C17H13NO4 in P21, #4 | DFT-HSE06 | theoretical energy gap 3.54 eV
Cs3Li2UBr9 in P-3m1, #164 | DFT-HSE06 | theoretical energy gap 2.94 eV
Nd2(CN2)S2 in C2/m, #12 | DFT-HSE06 (remark: 4f levels left out) | theoretical energy gap 3.76 eV
Ag2ZnP2S6 in C2/c, #15 | r2SCAN+rVV10 | theoretical energy gap 2.28 eV
LaAuInGa in F-43m, #216 | DFT-r2SCAN | theoretical energy gap 0.00 eV
C10H16CdN6NiO2 in C2/c | DFT-HSE06 | theoretical energy gap 5.23 eV
BaCeAuSe3 in Cmcm, #63 | DFT-HSE06 | theoretical energy gap 2.14 eV
NiRh3Pt in C2/m, #12 | DFT-r2SCAN | theoretical energy gap 0.00 eV
ethylenediammonium tetrachlorocadmate in P21/c, #14 | DFT-HSE06 | theoretical energy gap 4.74 eV
CoFe5(PO4)6 in R3, #146 | r2SCAN+U | theoretical energy gap 1.68 eV
C2H8Li2N8O8 in C2/c, #15 | DFT-HSE06 | theoretical energy gap 2.38 eV
Mg14NiMnO16 in Pmmm | DFT-HSE06 | theoretical energy gap 4.01 eV
C28H20Fe2N4O20Sr in P-1, #2 | DFT-HSE06 | theoretical energy gap 3.50 eV
PrSbTe in P4/nmm | DFT-HSE06 (remark: 4f levels left out) | theoretical energy gap 0.00 eV
LiNdSn in P63mc | DFT-HSE06 (remark: 4f levels left out) | theoretical energy gap 0.00 eV
Ge3Sb4O12 in I-43d, #220 | DFT-HSE06 | theoretical energy gap 4.80 eV
NaCeO(AsO4) in C2/c | DFT-HSE06 | theoretical energy gap 4.05 eV
CePuRh2P2 in P-3m1, #164 | DFT-HSE06 | theoretical energy gap 0.00 eV
EuIr2P2 in P3221 | DFT-HSE06 | theoretical energy gap 0.70 eV
Cs3Mg2PuCl9 in P-3m1, #164 | DFT-HSE06 | theoretical energy gap 1.52 eV
NbS2Cl2 in C2/m, #12 | DFT-HSE06 | theoretical energy gap 2.40 eV; vs expt.: band gap = 1.89 eV (single crystal, 298 K, indirect, optical absorption)
Ag8OF6 in R-3, #148 | DFT-HSE06 | theoretical energy gap 0.72 eV
magnesium aluminate in R3m, #160 | DFT-HSE06 | theoretical energy gap 6.66 eV
GeF2 in P212121 | GW (G0W0 from r2SCAN) | theoretical energy gap 6.86 eV
Cs4AuSF in I4mm | DFT-HSE06 | theoretical energy gap 2.44 eV
PdAuTe3 in P21/m, #11 | DFT-HSE06 | theoretical energy gap 0.00 eV
spinel NiFe2S4 | DFT-HSE06 | theoretical energy gap 0.00 eV
ordered CaIn0.75Al0.25 in P4/mmm, #123 | DFT-r2SCAN | theoretical energy gap 0.00 eV
Mg3Mo2O8(SeO3) in P-1, #2 | DFT-HSE06 | theoretical energy gap 4.04 eV
Nb2WTe4Se2 in R3m, #160 | r2SCAN+rVV10 | theoretical energy gap 0.00 eV
NpP2IO8 in P-1, #2 | DFT-HSE06 | theoretical energy gap 0.09 eV
barium thioaluminate in Cccm, #66 | DFT-HSE06 | theoretical energy gap 4.80 eV; vs expt.: BaAl2S4 (cubic, Pa-3): band gap = 4.1 eV